## La2AlFeO6 in R-3m, no. 166, 2/2 superlattice
HSE06 results
maximum local spin moment: 4.214 μB

## Ag2AlFeS4 in I-4, no. 82
N12-SX results
maximum local spin moment: 3.662 μB

## BaSrFeRuO6 in F-43m, no. 216, 1/1 superlattice
r²SCAN results
remark: not the ground state; doubtful: two programs disagree under PBEsol
maximum local spin moment: 3.995 μB

## PbFCl-type NdSeF
r²SCAN results
maximum local spin moment: 2.729 μB

## Ce2CuAgO2S2 in P21/m, 2 + 2 superlattice
HSE06 results
maximum local spin moment: 0.953 μB

## Fe6Sc2N in P4/mmm, no. 123
HSE06 results
maximum local spin moment: 2.666 μB

## Am2O2BrCl in P4mm, 1 + 1 superlattice
PBEsol results
maximum local spin moment: 6.024 μB

## Fe3CuBi2Sb2Te4 in P1, no. 1, 2/2 superlattice
HISS results
remark: not the ground state
maximum local spin moment: 2.904 μB